Computed values

As measured, NbGe2 (CrSi2 type, P6222) has a density of 8.2 g/cm³ (x-ray density). NbGe2 (space group I4/mmm) was studied in r2SCAN meta-GGA, where its density ρ equals 8.10 g/cm^3, its decomposition energy (negative if stable) equals 85 meV/atom, its cohesive energy (E_coh) equals 4.96 eV per atom and its electronic DOS g(E_F) equals 0.29 per eV per atom.